DFT results

DFT-PBEsol gives a neutral As-on-Rh antisite in LaRhNiSnAs (P4/nmm) (30-atom cell) a mean density of states in a window of roughly ±0.4 eV centred on E$_{F}$ of 0.539 states/eV per atom.
r²SCAN+D3(BJ) predicts that CuBSTe (I212121) has an electron band mass of 0.39 m₀.
DFT-r2SCAN predicts that Co$_{8}$Ru (I4/mmm, tetragonal) (remark: doubtful: it includes the strain energy of another functional's geometry) has a formation energy of 0.06 eV/atom.
r²SCAN+rVV10 gives a (110) slab of GaCuZr (F$\bar{4}$3m, cubic) (6.3 Å film) a mean density of states in a window of roughly ±0.2 eV centred on E$_{F}$ of 0.760 states/eV per atom.
DFT-HSE06 gives a (010) slab of Ag$_{2}$GeSSe$_{2}$ (Cmc2$_{1}$, orthorhombic) (10.7 Å film) an average nearest-neighbor distance ⟨d$_{NN}$⟩ of 2.376 Å, a slab thickness d between the centres of the outermost atoms of 8.933 Å and a minimum atomic pair distance r$_{min}$ of 2.112 Å.
LAK predicts that Zn$_{8}$S$_{3}$O$_{2}$SeTe$_{2}$ (Pmm2, orthorhombic) (remark: doubtful: it includes the strain energy of another functional's geometry) has a formation energy of -0.93 eV/atom.
DFT-r2SCAN predicts that ordered CuIn$_{0.5}$Ga$_{2.5}$P$_{2}$S$_{2}$ (I$\bar{4}$2m, tetragonal) has a hole effective mass (harmonic mean over directions) of 0.406 m₀ and an enthalpy of mixing ΔH$_{mix}$ from the P$\bar{4}$m2 end members CuIn$_{3}$P$_{2}$S$_{2}$ and CuGa$_{3}$P$_{2}$S$_{2}$ of 16.27 meV/atom.
DFT-PBEsol predicts that neutral Cu$_{\mathrm{i}}$ in PbCuK$_{2}$N$_{6}$O$_{12}$ (Fmmm, orthorhombic) (44-atom cell) has a DOS spin polarization near E$_{F}$ of -16.89 %.